## process e⁻ + TeH(SiH3) → TeH⁻ + SiH3 (DEA, gas phase)
B2GP-PLYP-D3(BJ)//ωB97X-D3(BJ) results
remark: not checked against measurements
thermochemical threshold energy at 0 K: 0.69 eV

## fragmentation of gaseous C6F12O into CF3CFC(O)CF2CF3 and CF3⁻ upon electron capture, parent molecule: perfluoro(2-methyl-3-pentanone)
r2SCAN-D4//ωB97X-D3(BJ) results
remark: not checked against measurements
thermochemical threshold energy at 0 K: 1.47 eV

## electron ionization of gaseous MnI(CO)2 with neutral loss of MnI(CO) to leave CO⁺ and 2 free electrons
B2GP-PLYP-D3(BJ)//ωB97X-D3(BJ) results
remark: not checked against measurements; spin-contaminated
thermochemical threshold energy at 0 K: 14.77 eV

## dissociative electron attachment to gas-phase TiF(OH) yielding F⁻ and Ti(OH)
r2SCAN-D4//ωB97X-D3(BJ) results
remark: not checked against measurements; a ground state's spin is unsure
thermochemical threshold energy at 0 K: 3.31 eV

## gas-phase dissociative electron attachment e⁻ + AsCl2(NEtMe) → AsCl2 + NEtMe⁻
r2SCAN-D4//ωB97X-D3(BJ) results
remark: not checked against measurements
thermochemical threshold energy at 0 K: 1.81 eV

## dissociative electron ionisation of an isolated YH molecule (products: Y, H⁺, 2 e⁻)
PBE0-D3(BJ)//ωB97X-D3(BJ) results
remark: not checked against measurements; an atom's spin-orbit lowering may be too small
thermochemical threshold energy at 0 K: 16.27 eV

## electron ionization of gaseous InCl(OH) with neutral loss of InCl to leave OH⁺ and 2 free electrons
PBE0-D3(BJ)//ωB97X-D3(BJ) results
remark: not checked against measurements
thermochemical threshold energy at 0 K: 14.55 eV

## gas-phase dissociative electron attachment e⁻ + Ni(dmamp)2 → Ni(dmamp)⁻ + dmamp, dmamp: 1-dimethylamino-2-methyl-2-propoxo
r2SCAN-D4//ωB97X-D3(BJ) results
remark: not checked against measurements; the double hybrid and the other functionals disagree; a ground state's spin is unsure
thermochemical threshold energy at 0 K: 4.03 eV